* gaseous ZnH(NEtMe), name: (ethylmethylamido)hydridozinc: binary-encounter-Bethe (BEB) theory on Hartree-Fock orbitals with an ωB97M-V threshold (remark: this method missed its lab check) maximum total electron-impact ionization cross section 13.7 Å²
* gaseous PtBr(CO), name: bromo(carbonyl)platinum: binary-encounter-Bethe (BEB) theory on G0W0 levels//ωB97X-D3(BJ) (remark: not checked against measurements) maximum total electron-impact ionization cross section 13.8 Å², electron ionization (EI) cross-section peak energy 72 eV
* gaseous Ir(acac)(CO)2, name: (acetylacetonato)dicarbonyliridium: binary-encounter-Bethe (BEB) theory on G0W0 levels//ωB97X-D3(BJ) (remark: not checked against measurements) maximum total electron-impact ionization cross section 28.4 Å², electron ionization (EI) cross-section peak energy 81 eV
* gaseous BMe2(Me-amd), name: (N,N'-dimethylacetamidinato)dimethylborane: binary-encounter-Bethe (BEB) theory on G0W0 levels//ωB97X-D3(BJ) (remark: this method missed its lab check) maximum total electron-impact ionization cross section 24.6 Å²